DFT results

Al4Ru4Fe4Nb3Ta (P-43m) | DFT-r2SCAN | K_0 238 GPa
SmMnSb2 (P4/nmm), neutral Mn vacancy, Mn-rich | DFT-r2SCAN | defect formation enthalpy ΔH_f 0.45 eV
ZrAl2Ge (I4/mmm), compare: mixture | DFT (LDA) | V_LDA 16.66 A^3/atom | LDA-calculated formation enthalpy ΔH_f at 0 K -0.511 eV per atom
V3Mg3O8 (R-3m) | a learned potential, on slabs that it relaxed and DFT didn't | ⟨γ⟩_Wulff (MLIP-relaxed slabs, not DFT-relaxed) 1.41 J/m² | percentage area of the dominant form in the equilibrium habit, from slabs optimised with a machine-learned interatomic potential and not DFT 39 % | Wulff shape flatness (MLIP-relaxed slabs, no DFT relaxation) 1 | Wulff shape elongation (MLIP-relaxed slabs, no DFT relaxation) 1.02 | ECS sphericity from MLFF-relaxed slabs without DFT relaxation 0.95
AlZnPd4I (P4/mmm) | DFT-r2SCAN | magnetic moment 0.00 μB/atom
CuBO2(101) surface (I-42d) | r2SCAN+U | surface energy σ 0.74 J/m²
IrPt7O15F (P32) | B3LYP | cell volume per atom 10.2 A^3/atom
MgNi4O8 (R-3m), (0001) surface | band alignment (HSE06, as a correction to r2SCAN+U+rVV10) (remark: about 1.9 eV less on a face of like energy; a learned potential puts a cut that couldn't be used 0.11 J/m² lower) | HSE06 conduction band offset at the most stable surface relative to Si 1.01 eV